Calculations on an ordered monolayer of the alcohol C18H38O (R-OH → RO* + H*, R = octadecyl, H* on a surface anion) on pristine α-Al$_2$O$_3$(1-102) (packing density 4.11 molecules/nm², 1 per supercell) with optB88-vdW on rev-vdW-DF2 geometries (remark: this kind of calculation missed its lab check; such changes were mostly too negative) yield a change in work function on coating (the step in the vacuum level, with no band bending) of -0.51 eV.

Calculations on an ordered monolayer of the amine C6H7N (R-NH2 → RNH2*, R = phenyl) on bare Re(0001) (5.08 molecules per nm², 2 per cell) with r2SCAN+rVV10 on rev-vdW-DF2 geometries (remark: this kind of calculation missed its lab check; such changes were mostly too negative; not every molecule is bonded to the surface) yield a change in work function on coating of -1.98 eV.

With r2SCAN+rVV10 on rev-vdW-DF2 geometries, we obtain for an ordered monolayer of the carboxylic acid C5H10O2 (R-COOH → RCOO* + H*, R = butyl, H* on a surface anion) on bare tetragonal SrTiO3(001), SrO-ended (packing density 4.95 molecules/nm², 3 per supercell) (remark: this kind of calculation missed its lab check; such changes were mostly too negative) a change in work function on coating (the step in the vacuum level, with no band bending) of 1.92 eV.

With optB88-vdW on rev-vdW-DF2 geometries, we obtain for an ordered monolayer of the carboxylic acid C13H10O2 (R-COOH → RCOO* + H*, R = biphenyl-4-yl, H* on a surface anion) on bare GaN(10-10) (4.06 molecules per nm², 2 per cell) (remark: this kind of calculation missed its lab check; such changes were mostly too negative) a change in work function on coating (the step in the vacuum level, with no band bending) of -1.32 eV.

With r2SCAN+rVV10 on rev-vdW-DF2 geometries, we obtain for an ordered monolayer of the thiol C11H22S (R-SH → RS* + ½ H2, R = undec-10-enyl) on bare Rh(111) (5.36 molecules per nm², 1 per cell) (remark: this kind of calculation missed its lab check; such changes were mostly too negative) a change in work function on coating of -1.54 eV.

With optB88-vdW on rev-vdW-DF2 geometries, we obtain for an ordered monolayer of the phosphonic acid C12H24F3O3P (R-PO(OH)2 → RPO3H* + ½ H2, R = 12,12,12-trifluorododecyl) on bare Cu(100) substrate (packing density 4.51 molecules/nm², 2 per supercell) (remark: this kind of calculation missed its lab check; such changes were mostly too negative; noisy by about 0.05 eV) a change in work function on coating of 0.73 eV.

With optB88-vdW on rev-vdW-DF2 geometries, we obtain for an ordered monolayer of the carboxylic acid C7HF5O2 (R-COOH → RCOO* + ½ H2, R = pentafluorophenyl) on bare Pt(111) substrate (packing density 3 molecules/nm², 1 per supercell) (remark: this kind of calculation missed its lab check; such changes were mostly too negative; noisy by about 0.05 eV) a change in work function on coating of -0.38 eV.

With optB88-vdW on rev-vdW-DF2 geometries, we obtain for an ordered monolayer of the phosphonic acid C6H6F9O3P (R-PO(OH)2 → RPO3H* + ½ H2, R = 1H,1H,2H,2H-perfluorohexyl) on bare Ta(110) substrate (packing density 3.72 molecules/nm², 2 per supercell) (remark: this kind of calculation missed its lab check; such changes were mostly too negative; noisy by about 0.05 eV) a change in work function on coating of -0.35 eV.